Crystal	Symmetry	Case	Method	Remark	Substitution energy [eV]
ordered Ge$_{0.75}$Si$_{0.25}$	R3m, rhombohedral	Si-site Sb (SbSi), 1/7 substitution	PBEsol	doubtful	0.8
LuScSi$_2$O$_7$	C2, monoclinic	O-site Cl (ClO) (site 3 of 4), 1/21 substitution	SevenNet-l3i5+D3(BJ) (machine-learned potential)	-	4.1